First-principles data

formula	case	theory	remark	d(Cl–C_surf) [angstrom]	H-bond distance as acceptor, measured to the H on the donor O [angstrom]	perpendicular height above the outermost heavy atom of the adsorbate-free substrate [angstrom]
α-cristobalite SiO2(101) with 2.4 OSiMe3 and 2.4 OH per nm²	Cl atom (bonded to C of the surface; accepting an H bond from O) of reacted ClF3 (split into CH3Cl (with CH3 from the slab, with no bond to the surface), CH3F (with CH3 from the slab, with no bond to the surface) and 2 × F (on Si)), coverage 0.61 per nm²	r2SCAN+rVV10	one of several forms of this termination; other products may be lower	1.79	2.46	-1.2